Simulation summary

We ran SevenNet-l3i5+D3(BJ) (machine-learned potential) on tetragonal ordered Zr0.5Ti0.5GeO4 [I-4] and found that its ΔE_mix vs. I41/a ZrGeO4 and I41/a TiGeO4 is 13.60 meV/atom.